Simulation summary

1. Sr₂Pd₄ZnP₃ (C222), Au at the Pd position (site 1 of 3), 1-in-12 replacement: PBEsol substitutional energy 0.8 eV